DFT results

interstitial-type Si defect near the boundary of a SiO<sub>2</sub> layer on Si<sub>3</sub>N<sub>4</sub>, located 2.4 Å from interface 1 within a-Si<sub>3</sub>N<sub>4</sub>, at q = +2 bonded to 2 N + 1 O + 1 Si, at q = -2 bonded to 2 N + 1 Si by r²SCAN (remark: one site in one model; includes a wider rearrangement of the stack; the defect moves or rebonds away from this site; the same calculation in HSE06 missed its lab check) -> U_eff = E(q+1) + E(q−1) − 2E(q) at q = +1 0.85 eV
beta-Ga<sub>2</sub>O<sub>3</sub>, hafnium–zinc defect pair (Hf<sub>Ga</sub>–Zn<sub>Ga</sub>), charge +1, spin 1/2, on the Ga site with 4 O at a mean 1.84 Å and the Ga site with 6 O at a mean 2.00 Å, about C1 symmetry, nucleus: Ga with 6 O at 1.92 to 2.06 Å, 2.02 Å from the atom with the most spin by HSE06 (remark: the isotropic part lacks core polarization) -> ⁶⁹Ga isotropic hyperfine coupling -48.6 MHz, b(⁶⁹Ga) (axial hf term, A∥ = a + 2b) -0.15 MHz
alpha-cristobalite SiO<sub>2</sub> (101) surface carrying 4.9 × 10¹⁴ single silanols/cm², band of the Ru-C stretch of C bonded to O and Ru (one mode per cell) at the reacting site after the step O-Ru(C5H5)(CO)2* + H2O → O-Ru(OH)(CO)2* + CpH (earlier: RuCpEt(CO)2 binds at O-H and loses Et as C2H6), A<sub>cell</sub> = 1.6 nm² by PBEsol (remark: not checked against measurements; the product may have lower forms) -> IR intensity per cell from the dynamic dipole normal to the surface 0.7 km/mol
short-circuited Mo(110)/Hf<sub>0.5</sub>Zr<sub>0.5</sub>O<sub>2</sub>(001)/Mo(110) capacitor with a polar Pca2_1 film, film of 8 cation layers, cation-ordered alloy, lattice-matched bcc Mo, sharp interfaces and a single domain, cubic fluorite as the P = 0 reference, upward polarization, one extra O atom between bottom-counted cation planes 6 and 7, areal density (1/79) Å⁻², no net charge in the cell, plane numbering starting at the interface P points away from by r2SCAN+rVV10 (remark: not checked against measurements) -> N(E<sub>F</sub>) in cation plane 1 0.085 per eV per cation, N(E<sub>F</sub>) in cation plane 2 0.0046 per eV per cation, N(E<sub>F</sub>) in cation plane 3 0.00024 per eV per cation, N(E<sub>F</sub>) in cation plane 4 2e-05 per eV per cation, N(E<sub>F</sub>) in cation plane 5 4.5e-05 per eV per cation, N(E<sub>F</sub>) in cation plane 6 0.00055 per eV per cation
amorphous ternary oxide containing indium and zinc in a mole ratio of 2 to 1, O atom (of a hydroxyl; neighbours Zn at 2.05 Å (which has 5 O), In at 2.20 Å (6 O); H at 0.969 Å; 0.97 Å from the defect) at interstitial H (charge +1; as a hydroxyl; nearest metals Zn at 2.4 Å, In at 2.6 Å, In at 2.8 Å, In at 2.8 Å and In at 3.4 Å) by LAK ΔSCF on r2SCAN geometries (remark: a learned potential made the glass; includes a lasting rearrangement of the glass; without the cell's charged background, about 0.2 eV higher per unit of positive charge) -> O 1s binding energy relative to the average for oxygen in the defect-free film 1.59 eV
monoclinic ZrO<sub>2</sub>, carbon–lanthanum defect pair (C<sub>O</sub>–La<sub>Zr</sub>), charge 0, spin 1/2, on the O site with 4 Zr at a mean 2.21 Å, about C1 symmetry, nucleus: Zr with 6 O at 2.02 to 2.39 Å and 1 C at 2.15 Å, 2.15 Å from the atom with the most spin by PBEsol on HSE06 geometries -> ⁹¹Zr nuclear quadrupole coupling constant (NQCC) -57.9 MHz, local spin population from Voronoi analysis 0.014 electrons
alpha-Al<sub>2</sub>O<sub>3</sub>, substitutional carbon on the aluminum site (C<sub>Al</sub>), N↑ − N↓ equivalent to 0 μB at q = +1 and 1 μB at q = 0 by HSE06 -> (0/+) defect level above the top of the valence band 4.75 eV, donor ionization energy (0/+) 3.36 eV
polar orthorhombic Hf<sub>0.5</sub>Zr<sub>0.5</sub>O<sub>2</sub> (space group 29) with cation-site Lu at 6.25% and compensating O vacancies on 1.56% of the O sublattice, -2% biaxially strained (001) film, disorder represented by a single Hf<sub>15</sub>Zr<sub>15</sub>Lu<sub>2</sub>O<sub>63</sub> SQS, concerted polarization flip via Pbcm as the oxygens pass between cations from one side of their plane to the other by r2SCAN+rVV10 (remark: this method missed its lab check; real films switch at far lower fields) -> intrinsic coercive field from max. dE/dP along the path, forward switching 19.6 MV/cm, homogeneous-switching coercive field from the path's steepest slope, backward 18.0 MV/cm
bare (0001)-oriented slab of hexagonal La<sub>2</sub>O<sub>3</sub>, surface O atom (bonded to 4 La; 1.0 Å below the adsorbate-free surface's top heavy atom) beside reacted SiH2Cl2 (split into ClH2Si (on La and O) and Cl (on La)), adsorbate coverage of 0.83 per nm² by HSE06 ΔSCF on r2SCAN+rVV10 geometries (remark: its lab check passed, but had no case like this; other products may be lower; a little less sure, as it converged slowly) -> E<sub>B</sub>(O 1s) (adsorbate-free surface E<sub>vac</sub> = 0, calibrated to one experimental line) 532.93 eV
GaN (space group No. 186), N primary knock-on atom (PKA), wurtzite phase, primary knock-on atom with 4 Ga nearest neighbors, 192-atom simulation cell, T = 0 K, initial velocity along [-0.37 1 -0.63 0.32], 20° from the vector to a nearest neighbor, aimed 0.7 Å wide of the Ga atom 1.8 Å ahead by r2SCAN molecular dynamics -> maximum excursion d<sub>max</sub> of the primary knock-on atom (PKA) following a recoil of 29.7 eV 3.78 Å
amorphous ternary oxide containing gallium and zinc in a mole ratio of 5 to 1, Zn atom (bonded to 4 O; to 5 O without the defect; 3.60 Å from the defect) at an O vacancy with one H 2.0 Å away (charge -1; as H on metal; the missing O was bonded to 3 Ga; the metals nearest to the vacant site are Ga at 1.2 Å, Ga at 1.5 Å, Ga at 2.9 Å, Ga at 3.3 Å and Ga at 3.5 Å) by HSE06 on r2SCAN geometries (remark: such values missed their lab check; a learned potential made the glass; metals trap two of the electrons; includes a lasting rearrangement of the glass) -> ⁶⁷Zn C_Q 25.2 MHz
amorphous ternary oxide containing indium and zinc in a mole ratio of 5 to 1, In atom (bonded to 5 O; 3.90 Å from the defect) at an O vacancy holding one H (charge +1; as H on metal; the missing O was bonded to 2 In and 2 Zn; nearest metals Zn at 1.9 Å, In at 2.2 Å, In at 2.3 Å, Zn at 2.7 Å and In at 3.8 Å) by r²SCAN (remark: not checked against measurements; a learned potential made the glass; without the cell's charged background, about 0.2 eV higher per unit of positive charge; with the core hole its sign may differ) -> In 1s XPS binding energy shift (initial-state approximation) referenced to the mean of all In sites in the defect-free film 0.12 eV, defect-induced initial-state shift in the In 1s binding energy of the same atom -0.01 eV
amorphous In-Ga-Zn oxide (In:Ga:Zn = 1:3:6), Zn atom (bonded to 4 O; 3.68 Å from the defect) at interstitial H (charge -1; as a hydroxyl; nearest metals Zn at 2.6 Å, Zn at 2.6 Å, Zn at 2.6 Å, Ga at 2.6 Å and Zn at 2.8 Å) by r²SCAN (remark: not checked against measurements; a learned potential made the glass; it may ionize in a larger cell; metals trap two of the electrons, and in HSE06 such forms are almost never as stable as charge +1; includes a lasting rearrangement of the glass; without the cell's charged background, about 0.2 eV higher per unit of positive charge; with the core hole its sign may differ) -> Zn 1s XPS binding energy shift (initial-state approximation) referenced to the mean of all Zn sites in the defect-free film -0.10 eV, defect-induced initial-state shift in the Zn 1s binding energy of the same atom 0.02 eV
adsorbed SiH<sub>2</sub>CH<sub>3</sub> on the Si-terminated CoSi<sub>2</sub>(111) slab with a preadsorbed iPr-amd coverage of 1.3 nm⁻², 1.49 nm² cell, iPr-amd: N,N'-diisopropylacetamidinate by r2SCAN+rVV10//rev-vdW-DF2 (remark: the same calculation in rev-vdW-DF2 missed its lab check on clean surfaces) -> formation energy E<sub>f</sub> with respect to gaseous CH<sub>4</sub>, SiH<sub>4</sub> and H<sub>2</sub> -0.66 eV
zinc-blende GaP, zinc–vacancy defect pair (Zn<sub>Ga</sub>–V<sub>P</sub>), charge +2, atom: P with 1 Zn at 2.29 Å and 3 Ga at 2.34 to 2.37 Å, 2.3 Å from the defect by r2SCAN ΔSCF (remark: such values missed their lab check, which had only other elements; one k-point can split like atoms by about 0.3 eV) -> P 2p core-level shift (CLS) referenced to the ideal bulk crystal 0.26 eV, P 2p BE shift due to initial-state effects, relative to the perfect lattice 0.23 eV, final-state contribution to the P 2p core-level shift relative to the perfect crystal 0.03 eV
cleavage of the Si–Ge bond by aqueous F⁻ in the Si(GeH<sub>3</sub>)(SiH<sub>3</sub>)(OH)-GeH<sub>3</sub> cluster model of SiGe, plus 3 explicit H2O, etchant conc. 1 M, proceeding associatively by PBE0-D3(BJ)/SMD//B3LYP-D4 (remark: this method missed its lab check; no saddle was found, so a constrained structure stands in for it) -> ΔG<sub>TS2</sub> relative to the free reactants (Si-Ge breaking, T = 25 °C) 50.1 kJ mol⁻¹